Computed values

K4CdZnSn2 (space group No. 12) (ordering with C2/m symmetry, 33% of pairs unlike) was studied in r2SCAN, where its E − E(C2/m order, 100% unlike pairs) equals 0.162 meV atom⁻¹.
Rb4CuAgP2 (space group No. 12) (ordering with C2/m symmetry, 33% of pairs unlike) was studied in revPBE0 (remark: doubtful: it includes the strain energy of another functional's geometry), where its E − E(C2/m order, 100% unlike pairs) equals 0.581 meV atom⁻¹.
Mg3Pb3Cu4In4 (space group No. 8) (ordering with Cm symmetry, 38% of pairs unlike) was studied in PBEsol (remark: doubtful), where its E − E(C2/m order, 100% unlike pairs) equals 14.64 meV atom⁻¹.
Within HSE06, Cs4MgCdSn2 (space group No. 8) (remark: doubtful: it includes the strain energy of another functional's geometry) is found to have an E − E(C2/m order, 100% unlike pairs) of -8.826 meV atom⁻¹.